Calculated properties

Task: estimate the DFT-PBEsol result for F_i at the (101) twin boundary in NiSi (MnP structure) (0.99 at/nm² of solute) (remark: not checked against measurements; a lower structure may exist).
Answer: energy of segregation from the same kind of site in bulk NiSi to the most stable site (negative if bound) -1.98 eV